First-principles data

DFT (LDA) run on monoclinic ZnCdHgO₃ (No. 12) (remark: doubtful: it includes the strain energy of another functional's geometry) finished: formation energy referenced to the R-3m phases of Cd₂HgO₃ and Zn₂HgO₃ = 33.91 meV/atom
BEEF-vdW run on monoclinic Zn₃CdHg₂O₆ (No. 8) finished: formation energy referenced to the R-3m phases of Cd₂HgO₃ and Zn₂HgO₃ = 15.10 meV/atom